Computed values

HSE gives palladium on the gallium site in zinc-blende GaP (spin state with total moment 1 μB for defect charge -2 and 0 μB for defect charge -3) (remark: such barriers missed their lab check, and real ones can be far lower) a classical capture barrier from the configuration-coordinate curves (electron capture at charge -2) of 0.01 eV and a Marcus capture barrier (electron capture at charge -2) of 0.01 eV.